Calculated properties

crystal  symmetry  case  method  result
As<sub>2</sub>Ga<sub>5</sub>InN<sub>4</sub>  P1, #1  -  r2SCAN meta-GGA  density of states N(E) averaged over approximately E<sub>F</sub> ± 0.4 eV 0.035 states/eV per atom; highest Gamma-point phonon wavenumber of the calculated cell 605.8 1/cm; mixing energy relative to In<sub>3</sub>N<sub>2</sub>As and Ga<sub>3</sub>N<sub>2</sub>As in the Imm2 structure 3.898 meV atom⁻¹
Hf<sub>2</sub>ZrGa<sub>3</sub>Al<sub>6</sub> intermetallic  Fmmm, #69  at 2 GPa  HISS+SOC  density of states N(E) averaged over approximately E<sub>F</sub> ± 0.4 eV 0.228 states/eV per atom
NiPt<sub>3</sub>Al<sub>8</sub> intermetallic  Pm-3m, #221  -  HSE06 hybrid DFT  density of states N(E) averaged over approximately E<sub>F</sub> ± 0.4 eV 0.347 states/eV per atom
cubic perovskite BaNbO3  Pm-3m  -  HSE06 hybrid DFT  density of states N(E) averaged over approximately E<sub>F</sub> ± 0.4 eV 0.208 states/eV per atom